{"formula": "InAs:S (F-43m, [S] = 1.1×10²¹ cm⁻³, 6.25% of the As sublattice)", "case": "non-SOC calculation, ordered array of charge-neutral dopants, undoped r2SCAN+rVV10 cell parameters", "xc": "HSE06 on r2SCAN geometries", "remark": "this method missed its lab check; the sampled k-points may miss some valleys", "rise of the absorption edge (undoped host with as many electrons in jellium) [eV]": 1.578, "optical effective mass (undoped host with as many electrons in jellium) [m_e]": 0.248, "unscreened plasma energy (undoped host with as many electrons in jellium) [eV]": 2.49}
{"formula": "melt-quenched amorphous InGaZnO4 (quench rate 270 K/ps)", "case": "Zn atom (bonded to 4 O; 3.47 Å from the defect) at an O vacancy (charge 0; the missing O was bonded to 2 Ga and 1 Zn; nearest metals Zn at 1.6 Å, Ga at 1.8 Å, Ga at 1.8 Å, Zn at 3.2 Å and In at 3.4 Å)", "xc": "HSE06 on r2SCAN geometries", "remark": "such values missed their lab check; a learned potential made the glass", "quadrupole coupling C_Q of ⁶⁷Zn [MHz]": 22.0}